| formula | symmetry | case | functional | remark | result |
|---|---|---|---|---|---|
| Al-terminated D023 Al3Zr(101) with a flat, clean surface | - | cut with its top layer 0.49 Å above the next (Al) layer, termination variant 1, primitive surface cell | PBEsol + Boltzmann transport | the same calculation in r2SCAN missed its lab check on pure metals | non-specularity 1 − p of electron scattering (0 if specular) 0.516; resistivity size-effect coefficient per surface, Δρ × t, thick-film limit, average over current directions 25.35 μΩ cm nm; (ρ$_{film}$ − ρ$_{0}$)·t/2 for a thick film with two identical surfaces, j ∥ [010] 5.83 μΩ cm nm; (ρ$_{film}$ − ρ$_{0}$)·t/2 for a thick film with two identical surfaces, j ∥ [10$\bar{1}$] 44.89 μΩ cm nm; drift-momentum loss fraction 1 − p on electron scattering, as calculated before relaxation (specular = 0) 0.523; surface-scattering contribution to the resistivity–thickness product per surface, thick-film limit, for fully diffuse scattering (p = 0) 49.10 μΩ cm nm |
| amorphous multicomponent oxide with In, Ga and Zn cations in a mole ratio of 5:1:3 | - | In atom (neighbours O at 2.14, 2.18, 2.27, 2.28, 2.31 and 2.33 Å; nearest metal In at 3.15 Å; 4.12 Å from the defect) at an O vacancy (charge +1; the missing O was bonded to 4 In; nearest metals In at 2.0 Å, In at 2.0 Å, In at 2.3 Å, In at 3.6 Å and In at 3.7 Å) | HSE06 on r2SCAN geometries | not checked against measurements; a learned potential made the glass; it may ionize in a larger cell; this method's Ga and In couplings were 30 to 70% too small in two measured radicals; the isotropic part lacks core polarization; this form is never the stable one in HSE06 | A$_{iso}$(¹¹⁵In) 108 MHz; ¹¹⁵In hyperfine coupling tensor principal component (smallest in magnitude) 107 MHz; ¹¹⁵In hyperfine coupling tensor principal component (intermediate in magnitude) 108 MHz; ¹¹⁵In A-tensor principal value (largest by absolute value) 109 MHz |
| m-HfO$_{2}$($\bar{1}$11) with 2.3 terminal and 2.3 bridging OH nm⁻², after Br substitution of 1.5 OH nm⁻² | - | 1.31 nm² cell | RPBE//r2SCAN+rVV10 | - | vacuum level offset between the modified and unmodified surfaces (modified minus unmodified), referenced to the bulk-like region of the slab 0.23 eV |
| zinc-blende CdS | F-43m | interstitial Na | DD-RSH-CAM | a lower state may be missing; this method missed its lab check | q$_{max}$ (stable charge states) 1 e; lowest charge state that is stable 0.00 e |